DFT results

* NpCe3Na4S8 (R-3m, No. 166): DFT-r2SCAN valence band edge splitting ΔEv between spin channels 2.15 eV, absolute difference between majority- and minority-spin CBM energies 0.31 eV